W (space group Im-3m), ruthenium as a solute on the (110) face, stepped (5 4 -1) surface without reconstruction, 11.6 Å terraces, steps parallel to [1-11], one first-layer W at the terrace center replaced by Ru for every 8.2 Å of step
functional: r2SCAN+rVV10 on rescaled PBEsol geometries
magnetic moment of Ru: 0.0 μB